Simulation summary

InGaAlAs3 in Cm, (010) surface, thickness t = 6.2 Å by HSE06@PBE → valence band maximum below the vacuum level 5.48 eV
WSSe in Pm, nanosheet, 2-layer by DFT (PBE) (remark: doubtful) → valence band maximum below the vacuum level 4.95 eV
In2Ga3AlSb6 in P1, neutral In-on-Sb antisite (site 1 of 6), 24-atom cell, from the pure elements by DFT (PBE) (remark: doubtful) → energy of formation 1.14 eV
ZnHfSb2 in R3m by HSE06@PBE → calculated lowest direct band-gap energy E_dir 1.770 eV
Fe2Ni in P-3m1, (0001) surface, 12.1 Å film by DFT (PBEsol) → work function 4.09 eV
TiSiN2O in Cc by DFT (PBEsol) (remark: without LO-TO splitting) → highest Γ-point phonon frequency 950 cm-1
GeSi2 in Cm by DFT (PBE) → lattice constant a 10.92 Å, b-axis lattice constant 3.929 Å, lattice parameter c 13.01 Å
Ga2AlAs3 in Imm2, Te substituting for As (next to 1 Al and 3 Ga), under +0.75% of biaxial strain in the (001) plane, 1 in 15 by DFT (PBEsol) (remark: doubtful) → lattice parameter c 5.701 Å
TiSi in Cmmm by DFT (PBE) → density of states within about 0.2 eV of the Fermi energy 0.539 states/eV per atom, average vF 4.426 10⁵ m/s
InGaPAs in Cm, neutral phosphorus interstitial (P(i)), 36-atom supercell by DFT-LDA (remark: doubtful: the moment doesn't fit the electron count, so bands are partly filled on this k-mesh) → calculated energy separation between the highest filled and lowest empty states 0.000 eV
ScInAlN3 in Cc by DFT (PBE) → calculated largest energy gap near the Fermi level 2.321 eV, calculated energy separation between the highest filled and lowest empty states 2.321 eV
Mo2Pt3Au3 in P4mm by r2SCAN meta-GGA → density of states within about 0.4 eV of the Fermi energy 1.479 states/eV per atom
Ca3CdO4 in P4/mmm, (110) surface, thickness t = 7.1 Å by DFT (PBE) → electron affinity 1.74 eV
Mg3Al4 in C2/m by DFT-LDA → lattice constant a 9.780 Å, b-axis lattice constant 2.944 Å, lattice parameter c 8.839 Å, crystal density 2.369 g cm⁻³, avg. NN distance rNN 2.904 Å, angle between the a and c axes of the conventional cell 95.16 degrees
HfZrSi2O8 in I-4m2, substitutional aluminum on the silicon site (Al(Si)) (site 2 of 2), 1-in-6 replacement by DFT (PBE) (remark: doubtful: the moment doesn't fit the electron count, so bands are partly filled on this k-mesh) → calculated largest energy gap near the Fermi level 4.547 eV, calculated energy separation between the highest filled and lowest empty states 0.000 eV
ordered PdGe0.5Si0.5 in Pmn2_1 by PET-OMat-S (machine-learned potential) → volume per atom 15.8 Å3/atom